La2Pd3Al in No. 194
functional: r²SCAN
shortest Pd–Al bond length: 2.68 angstrom
shortest La–Pd bond length: 3.12 angstrom

BaAu2P4 in No. 70
functional: r2SCAN + spin-orbit coupling
SOC-induced valence-band spin splitting: 0.00 meV
spin-splitting coefficient α_VB: 0.00 eV Å
CB spin splitting: 0.00 meV
k-linear conduction-band spin-splitting coefficient: 0.00 eV Å

LaRhF7 in No. 14
functional: r2SCAN shifted to the HSE06 gap
principal index of refraction at λ = 589 nm with vibration direction 28° from c: 1.67
index of refraction for b-polarized light (589 nm): 1.72
principal refractive index at 589 nm (57° from a): 1.82

PbMnGe2Cl8 in P-1
functional: r2SCAN+U+rVV10 shifted to the HSE06 gap
RI (long-wavelength limit): 2.02
ion-clamped dielectric constant: 4.08
index of refraction n for 589 nm light: 2.09
birefringence Δn at long wavelengths: 0.061
optical anisotropy Δn (589 nm): 0.068
V_d: 20

LaAuSi2 in No. 63
functional: r²SCAN
remark: metallic, and in good metals electrons carry most of the heat
B/G: 1.91
longitudinal acoustic velocity: 4.65 km/s
transverse elastic wave velocity v_t: 2.59 km/s
Debye-averaged speed of sound: 2.88 km/s
Debye temperature: 314 K
lower limit of lattice thermal conductivity: 0.73 W/m·K

Cs2IrF7 in No. 15
functional: r²SCAN
calculated smallest direct gap: 1.95 eV
calculated E_g^SOC: 1.74 eV

Y6FeGe2 in No. 189
functional: r²SCAN
elastic constant C11: 111 GPa
elastic constant C12: 32.1 GPa
elastic constant C13: 47.6 GPa
elastic constant C33: 86.8 GPa
elastic constant C44: 50.5 GPa

PbCm2Br2 in No. 164
functional: r2SCAN+rVV10
shortest Cm–Br bond length: 3.03 angstrom
Pb–Cm nearest-neighbour distance: 3.11 angstrom